[DD-RSH-CAM] beta-carborundum, Ta_Si: nearest-neighbor Ta-C distance (charge state +1) = 2.01 Å, Ta off-site displacement, q = +1 = 0.01 Å